* cubic perovskite cesium calcium hydride: LAK electron effective mass 0.47 m₀
* scandia [P6_3/mmc]: MACE-MPA-0+D3(BJ) (machine-learned potential) bulk modulus K 167 GPa; vs experimental value: Sc2O3 (Ia-3): bulk modulus 154 GPa
* Li2Sn2Se3 [C2/m]: optB88-vdW E_f -0.86 eV atom⁻¹
* ordered Sc0.2In0.4Al0.4N [R3m], R3m chemical order, 30% hetero-pairs: r²SCAN calculated electronic band gap 1.24 eV